Computed values

formula & space group & case & method & result \\
\hline
Ge2 Ru4 Si2 Ti1 Zr2 & #71 & - & GGA-PBEsol & volume per atom 15 Å³ per atom \\
Ba3GeSe4 & P4/mmm & - & MACE-MPA-0 (machine-learned potential) & elastic stiffness c44 14.15 GPa; Poisson's ratio from the Hill-averaged bulk and shear moduli 0.277; aggregate compressional wave velocity V$_{P}$ 3.907 km s⁻¹; S-wave velocity of the polycrystalline material 2.169 km s⁻¹; θ$_{D}$ from elastic constants 221.7 K \\
Al & #166 & external pressure of 5 GPa & EAM (force field) & enthalpy relative to the bcc phase -28.17 meV per atom \\
Au5 Ca1 Si2 & #71 & -0.5% [010] uniaxial strain & HSE12s+SOC & DOS within ~0.2 eV of E$_{F}$ 0.264 states/eV per atom \\